Calculated properties

compound, symmetry, system, method, remark, enthalpy of formation [eV per atom]
AlBAs2, "Pmma, no. 51", -, rev-vdW-DF2, -, 0.38
ordered Zn3P0.5As1.5, "R-3m, no. 166", -, SevenNet-0 (machine-learned potential), -, -0.03
CaNi2Si, P63/mmc, -, vdW-DF-cx, doubtful: it includes the strain energy of another functional's geometry, -0.54
Sc2GaN3, Immm, -, DFT (LDA), doubtful: it includes the strain energy of another functional's geometry, -1.58
FePtNi2, "R-3m, no. 166", -, DFT (PBE), -, -0.03
scandium aluminate, "R3, no. 146", "50% unlike-species pairs, R3 ordering", MACE-MPA-0 (machine-learned potential), -, -3.35
VW, "Cmmm, no. 65", -, PW91, doubtful: it includes the strain energy of another functional's geometry, -0.07
HfWO4, Cmmm, -, DFT (LDA), doubtful: it includes the strain energy of another functional's geometry, -2.86
MnFePt4Al2, "R-3m, no. 166", -, DFT (PBEsol), -, -0.58
Na2ZnGeO4, Pmm2, -, MACE-MPA-0 (machine-learned potential), -, -1.60
Ge2Mo3C3Sn2, "P3m1, no. 156", -, PET-MAD-S 1.6 (machine-learned potential), doubtful: it includes the strain energy of another functional's geometry, 0.55
ordered Hf0.25Zr0.75C, "Pm-3m, no. 221", -, DFT (r2SCAN), -, -1.10
Co4HfZrSi4, "C2/m, no. 12", -, PET-OMat-S (machine-learned potential), -, -0.78
Ta2VCN2, "Amm2, no. 38", -, LAK, doubtful: it includes the strain energy of another functional's geometry, -0.93
HgZnSTe, "P-4m2, no. 115", -, DFT (r2SCAN), -, -0.43
InB3N4, Pmm2, -, DFT (LDA), doubtful: it includes the strain energy of another functional's geometry, -0.33